[HSE06+D3(BJ)] AlBNP (R3m), neutral B vacancy, 64-atom cell, from the pure elements (remark: doubtful: it includes the strain energy of another functional's geometry): defect formation energy = 4.23 eV
[r²SCAN] Y8CSe3S4 (R-3m), neutral S vacancy (site 2 of 2), 32-atom cell, from the pure elements: defect formation energy = 4.84 eV